Simulation summary

r2SCAN meta-GGA run on Ca3AgHClF3 [Imm2], (001) surface finished: specific surface energy = 0.06 J/m^2
a fit to the RPA's screening (on r²SCAN's bands) run on tetragonal AgInSe2 finished: inverse screening length = 1.17 Å⁻¹
r2SCAN meta-GGA run on Li2Zr3Pt2AuIn3(110) slab [No. 119] finished: specific surface energy = 1.75 J/m^2
r²SCAN+rVV10 run on TlLaSe2 [R-3m] finished: D_calc = 6.55 g/cm³, energy relative to the most stable decomposition products = -7 meV/atom, cohesive energy per atom = 4.63 eV atom⁻¹
r²SCAN+U run on Cs5NiO2(O2)2 [No. 1], temperature: 300 finished: Γ_4ph/Γ_total of heat-carrying phonons at 300 K (r2SCAN+U, BTE) = 12.3 %, r2SCAN+U BTE phonon MFP at 50% thermal conductivity accumulation at 300 K = 5.3 nm
HSE06 hybrid DFT run on BiIn7Sb2Te6 [No. 5] finished: total magnetic moment per atom = 0.00 μ_B/atom
Boltzmann equation in r²SCAN run on MgZn2N2 [No. 164] finished: BTE-calculated mean phonon thermal conductivity κ_ph at 300 K using the r²SCAN functional = 3.66 W/mK, lattice thermal conductivity along the least conductive direction at 300 K (BTE, r2SCAN) = 3.60 W/mK, κ_ph anisotropy ratio (max/min, 300 K, r2SCAN-BTE) = 1.05, mean relative phonon linewidth at 300 K (BTE, r2SCAN) = 7.86 %, fractional contribution of intermode tunnelling to κ_ph at T = 300 K from the phonon Boltzmann equation in r2SCAN = 13.98 %
r²SCAN with independent particles and HSE06's gap run on wulfenite (PbMoO4) [No. 88] finished: constringence = 17.9, polarization anisotropy of the absorption onset = 0.51 eV, IPA optical dielectric constant = 5.13, theoretical maximum solar cell efficiency for a film 500 nm thick = 0.1 %, α at λ = 589 nm = 0.00 per μm
r2SCAN meta-GGA run on MgZr7O15(1-10) slab [No. 2] finished: specific surface energy = 1.24 J/m^2
r2SCAN meta-GGA run on Y5Ni2Bi [No. 140] finished: Fermi velocity v_F = 1.98 10⁵ m/s
r2SCAN meta-GGA run on Be2SnSiP4 [No. 82] finished: lattice thermal conductivity along the most conductive direction at 300 K (BTE, r2SCAN) = 46.13 W/mK
r²SCAN+rVV10 run on K2MoO2F4(100) slab [No. 8] finished: specific surface energy = 0.35 J/m^2
HSE06 hybrid DFT run on ScSnS3 [No. 148] finished: calculated bandgap energy = 1.19 eV
r²SCAN+rVV10 run on Sr3PbS4 [No. 139] finished: bulk modulus B_0 = 56 GPa
r2SCAN meta-GGA run on LuBi3O6(10-10) slab [No. 148] (remark: perhaps lowered by a distortion) finished: specific surface energy = 0.39 J/m^2
r²SCAN with the coupling to phonons run on Ho4Sb3 [No. 139] finished: electronic heat capacity coefficient γ_el (r2SCAN functional) = 10.46 mJ/(mol K²)
r2SCAN meta-GGA run on Nd3Sc2Al3O12 [No. 230] finished: D_calc = 5.30 g/cm³, energy relative to the most stable decomposition products = 6 meV/atom
r2SCAN meta-GGA run on Sc2H2S [No. 164] finished: r2SCAN electron-phonon resistivity at 300 K in the lowest-resistivity direction = 10.96 μΩ cm, ρ_max/ρ_min over crystal directions in r2SCAN = 1.61, ρ_ph(77 K) from Ziman's formula with r2SCAN = 1.21 μΩ cm, r2SCAN phonon-limited TCR at 300 K = 0.421 % per K, Drude mean free time of electrons at 300 K from the r2SCAN functional = 29.3 fs, unscreened plasma frequency ω_p from the r²SCAN functional = 3.37 eV
r²SCANh run on Al2CTe [Pna21] finished: volume = 18.6 Å³ per atom
r2SCAN meta-GGA run on Pr2ReC2 [No. 62] finished: formation energy from the elements = -0.36 eV atom⁻¹
r²SCAN+rVV10 run on MgInAlTe4 [No. 82] finished: D_calc = 4.79 g/cm³, energy relative to the most stable decomposition products = -2 meV/atom, cohesive energy per atom = 3.25 eV atom⁻¹
strained cells' stresses (r²SCAN+rVV10) run on In4Ga4GeSiTe8 [No. 81], temperature: 600, bands: hse06, carriers: electrons, doping: 19 finished: P-wave modulus M as provided to AMSET = 63 GPa
r²SCAN+U run on La2Gd2Cu2MnO10 [No. 14] finished: volume = 12.3 Å³ per atom
r2SCAN meta-GGA run on V3MoN4 [No. 187] finished: total magnetic moment per atom = 0.00 μ_B/atom
r2SCAN meta-GGA run on SrB2O4 [No. 167] finished: ε_inf = 2.64
r2SCAN meta-GGA run on BaSiI [No. 82] finished: total magnetic moment per atom = 0.00 μ_B/atom
r2SCAN meta-GGA run on HgBe4Te5 [No. 119] finished: D_calc = 5.83 g/cm³, energy relative to the most stable decomposition products = 37 meV/atom, cohesive energy per atom = 3.08 eV atom⁻¹
r2SCAN meta-GGA run on ReCu5AgBe3 [P4mm] finished: total magnetic moment per atom = 0.00 μ_B/atom
r2SCAN meta-GGA run on Ba4IrPt [No. 166] finished: D_calc = 5.77 g/cm³, energy relative to the most stable decomposition products = 55 meV/atom, cohesive energy per atom = 3.93 eV atom⁻¹, N(E_F) = 0.53 per eV per atom
PBE0 run on Sc2O3 [No. 12] finished: calculated min. direct gap = 6.52 eV, D_calc = 3.82 g/cm³; vs expt.: Sc2O3 (bixbyite, Ia-3): band gap = 6.3 eV; Sc2O3 (cubic, Ia-3): density = 3860 kg/m³
r2SCAN meta-GGA run on BaAl2Si2O8 [P21/c] finished: shear modulus = 39 GPa, E = 98 GPa; vs expt.: BaAl2Si2O8 (celsian, C2/c): Young's modulus = 100 GPa (ceramic, 298 K, flexural modulus, flexure)
r²SCAN+rVV10 run on WTeSe [P-3m1] finished: formation energy from the elements = -0.32 eV atom⁻¹